First-principles data

Ta<sub>8</sub>Pd in I4/mmm, (100)-oriented surface, 14.4 Å film
functional: MACE-MPA-0 (machine-learned potential)
γ<sub>surf</sub>: 2.8 J/m^2